bare W(110) slab, Co atom (in C11H10Co2O5; bonded to 4 C and Co, and to 2 W of the surface) of the adsorbed product of the step CCTBA → CO* + C11H10Co2O5* (CCTBA dissociates at its Co-C bond), coverage 0.88 × 10¹⁴ cm⁻² | PBEsol ΔSCF on r²SCAN+rVV10 geometries (remark: its lab check passed, but had no case like this; its calibration, in a metal, may not carry over; the product may have lower forms; less sure for a transition metal in a compound) | core-level Co 2p3/2 binding energy (from the Fermi level, calibrated to one measured line): 778.95 eV